Calculated properties

MGGAC run on Se3Sr2 (space group P-1) (remark: doubtful) finished: harmonic mean of the directional hole effective masses = 0.888 m₀
MVS run on HfO2 (space group Pmn2_1) (remark: doubtful) finished: harmonic mean of the directional hole effective masses = 2.955 m₀
HSE06+D3 run on α-HgS finished: harmonic mean of the directional hole effective masses = 1.199 m₀
r2SCAN run on BeCuGaSe3 (space group Cc), +1% biaxial strain in (001), no Poisson relaxation (remark: doubtful) finished: harmonic mean of the directional hole effective masses = 0.441 m₀
r2SCAN run on CdK2Sb2Sr (space group P-4m2) (remark: doubtful) finished: harmonic mean of the directional hole effective masses = 0.421 m₀
TASK run on MgMnSe2 (space group P-4m2) finished: harmonic mean of the directional hole effective masses = 0.547 m₀, max. atomic spin moment m_s = 4.465 Bohr magnetons
LDA run on C9H8ClNO3 (space group P-1), P = 6 GPa (remark: doubtful) finished: harmonic mean of the directional hole effective masses = 3.837 m₀
r2SCAN run on BrCsI (space group C2/m), ordered, space group C2/m, 100% unlike pairs (remark: doubtful) finished: harmonic mean of the directional hole effective masses = 2.143 m₀